Computed values

Q: What does r²SCAN give for a (100) slab of TiGeO4 (about 9 Å thick (on the ordered crystal's own axes), with Nb for the outermost Ti)?
A: The D(E) averaged from about 0.2 eV below to about 0.2 eV above E_F is 0.056 states/eV per atom.

Task: estimate the BLYP result for S substituting for Se (3-fold site) in Pt4CuSe8 (R-3m) (1 in 16) (remark: doubtful: it includes the strain energy of another functional's geometry).
Answer: substitution energy 0.0 eV

Task: estimate the BEEF-vdW result for a Ba_i^{0} center in Ba4Pd3 (I-43d) (28-atom cell).
Answer: D(E) averaged from about 0.4 eV below to about 0.4 eV above E_F 0.628 states/eV per atom

Task: estimate the r²SCAN result for the TiV2(10-10) surface (P63/mmc) (8.7 Å film).
Answer: E_surf 2.1 J/m²

Task: estimate the HSE result for Ge substituting for Ga (4-fold site) in BaGa4 (I4/mmm) (1 in 20).
Answer: D(E) averaged from about 0.4 eV below to about 0.4 eV above E_F 0.217 states/eV per atom

Q: What does HSE give for Al substituting for B in Mo2FeB2 (P4/mbm) (1 in 12) (remark: doubtful: it includes the strain energy of another functional's geometry)?
A: The substitution energy is 2.5 eV.

In experiments on CuInSe2 (I-42d), the band gap is 1.03 eV.
Q: What does M06-SX give for chalcopyrite CuInSe2 (I-42d)?
A: The theoretical largest spacing between adjacent energy levels near the Fermi level is 0.978 eV and the theoretical energy gap between occupied and unoccupied states is 0.978 eV.

Task: estimate the HSE result for the (010) surface of IrP2 (P21/c) (5.8 Å film).
Answer: EA 4.7 eV

Q: What does GGA-PBEsol give for a (100) slab of CsBi2F7 (about 7 Å thick (on the ordered crystal's own axes))?
A: The IP is 6.6 eV.

Q: What does GGA-PBEsol give for Ta6Ag3Au (Amm2) (remark: doubtful: it relaxed to a cell whose proportions differ from the given one's by over 8%)?
A: The bulk modulus is 190 GPa.

Task: estimate the r²SCAN result for Hf substituting for Ti (site 1 of 3) in Ti4Ni3 (R-3) (1 in 16).
Answer: D(E) averaged from about 0.4 eV below to about 0.4 eV above E_F 1.199 states/eV per atom

Task: estimate the vdW-DF3-opt1 result for a Si_Ge center in Sc4Ru7Ge6 (Im-3m) (1 in 12) (remark: doubtful: it includes the strain energy of another functional's geometry).
Answer: substitution energy -0.4 eV

Task: estimate the SevenNet-0 (machine-learned potential) result for Nb4Pd5Pt (Amm2).
Answer: bulk modulus 185 GPa

Task: estimate the HSE result for the NiGaF6(10-10) surface (R-3) (5.6 Å film) (remark: doubtful: this k-mesh is coarse for a metal).
Answer: EA 7.9 eV

Task: estimate the SevenNet-0 (machine-learned potential) result for ZrAuCuNi3 (R3m).
Answer: bulk modulus 169 GPa

Experimentally, YCuO2 (phase not stated) has an optical gap of 3.5 eV.
Q: What does HSE give for delafossite YCuO2 (R-3m)?
A: The theoretical largest spacing between adjacent energy levels near the Fermi level is 3.950 eV and the theoretical energy gap between occupied and unoccupied states is 3.950 eV.

Q: What does GGA-PBEsol give for a Ge_Li center (site 1 of 3) in Li7TaO6 (R3) (1 in 14)?
A: The net magnetic moment of the simulation cell (spin only) is 1.001 μB.

Q: What does r²SCAN give for InAl3N2P2 (P3m1)?
A: The elastic stiffness coefficient c33 is 255.2 GPa, the elastic stiffness coefficient c44 is 47.08 GPa, the isotropic Poisson ratio (VRH) is 0.297, the theoretical Vickers hardness (H_v, empirical model) is 7.858 GPa, the polycrystalline longitudinal sound velocity is 6.998 km s⁻¹ and the S-wave velocity of the polycrystalline material is 3.762 km s⁻¹.

Q: What does HSE12s give for the Hf2ZrCo3(110) surface (P4/mmm) (4.4 Å film) (remark: doubtful: it includes the strain energy of another functional's geometry)?
A: The E_surf is 2.3 J/m².

Q: What does r²SCAN+rVV10 give for MnPd10 (C2/m)?
A: The net spin moment is 0.7 Bohr magnetons per atom.

Q: What does LDA give for a W_Ti center in TiMn3Ir2Al2 (P-4m2) (1 in 4) (remark: doubtful: it includes the strain energy of another functional's geometry)?
A: The substitution energy is 1.3 eV.

Q: What does GW (G₀W₀@r²SCAN) give for a Mn_W center in scheelite-type BaWO4 (1 in 4)?
A: The theoretical energy gap between occupied and unoccupied states is 2.412 eV.

Q: What does HSE give for a Ga_i^{0} center in Ga5N4P (R3m) (30-atom cell, from the pure elements) (remark: doubtful: it includes the strain energy of another functional's geometry)?
A: The formation enthalpy is 4.7 eV.

Q: What does SOGGA give for a C_N center (site 1 of 4) in ordered Sc0.875Al0.125N (Pmmm) (1 in 16)?
A: The substitution energy is 4.1 eV.

Task: estimate the GGA-PBEsol result for a Pt_Ir center (next to 12 Ir) in RuIr3 (P-6m2) (1 in 27).
Answer: substitution energy 0.2 eV

Q: What does mBEEF give for Y2SnN (R-3m)?
A: The D(E) averaged from about 0.2 eV below to about 0.2 eV above E_F is 0.266 states/eV per atom and the average Fermi velocity is 6.003 10⁵ m/s.

Task: estimate the r²SCAN result for the ordered Hg0.6Zn0.4Te(11-20) surface (R3m) (9.0 Å film).
Answer: E_surf 0.2 J/m²

Q: What does PET-OMat-S+D3(BJ) (machine-learned potential) give for HfZrTiS3Se3 (R3)?
A: The V/N is 22 Å^3/atom.

Task: estimate the TM result for a Ni_Ta^{0} center in TaNi5 (F-43m) (24-atom cell, Ni-rich) (remark: doubtful: it includes the strain energy of another functional's geometry).
Answer: formation enthalpy 2.0 eV

Q: What does HSE give for Y2NiF8 (C2/m)?
A: The formation energy is -3.8 eV/atom.

When SnO2 (P42/mnm) is measured, the band gap is 3.7 eV (rutile, 0 K).
Task: estimate the LAK result for rutile SnO2.
Answer: theoretical largest spacing between adjacent energy levels near the Fermi level 1.936 eV and theoretical energy gap between occupied and unoccupied states 1.936 eV

Task: estimate the HSE result for an Ag_Cd center (site 4 of 4) in Cd4ZnS4Se (Imm2) (1 in 12).
Answer: substitution energy 2.6 eV